Calculated properties

Formula	System	Method	Remark	Result
amorphous In-Ga-Zn oxide (In:Ga:Zn = 1:3:6)	O atom (bonded to 1 Ga and 3 Zn at 1.89 to 2.12 Å), defect-free, quenched sample 8	r2SCAN with semicore states	such values missed their lab check; a learned potential made the glass; the sign means little, as η is near 1	nuclear quadrupole coupling constant C_Q of ¹⁷O 3.53 MHz
amorphous In-Ga-Zn-O (In:Ga:Zn = 1:4:1)	O atom (bonded to 1 Ga and 2 Zn; 3.89 Å from the defect) at an O vacancy (charge 0; the missing O was bonded to 1 In, 1 Ga and 1 Zn; nearest metals In at 2.3 Å, Zn at 2.3 Å, Ga at 2.6 Å, Ga at 2.6 Å and Zn at 3.2 Å)	LAK on r2SCAN geometries	such values missed their lab check; a learned potential made the glass; it may ionize in a larger cell; includes a lasting rearrangement of the glass	nuclear quadrupole coupling constant C_Q of ¹⁷O -4.29 MHz
amorphous InGaZnO4 of low density (5.53 g/cm³)	O atom (bonded to 1 In, 2 Ga and 1 Zn; 2.48 Å from the defect) at interstitial H (charge +1; as a hydroxyl; nearest metals Zn at 2.4 Å, Ga at 2.7 Å, Zn at 2.8 Å, Ga at 2.8 Å and Zn at 2.9 Å)	r2SCAN	such values missed their lab check; a learned potential made the glass	nuclear quadrupole coupling constant C_Q of ¹⁷O -2.38 MHz; EFG asymmetry parameter η 0.18
amorphous In-Ga oxide (In:Ga = 1:5)	O atom (bonded to 3 Ga; 3.88 Å from the defect) at interstitial H (charge +1; as a hydroxyl; nearest metals Ga at 2.3 Å, Ga at 2.6 Å, Ga at 2.8 Å, Ga at 2.8 Å and Ga at 2.8 Å)	LAK on r2SCAN geometries	such values missed their lab check; a learned potential made the glass	nuclear quadrupole coupling constant C_Q of ¹⁷O 5.68 MHz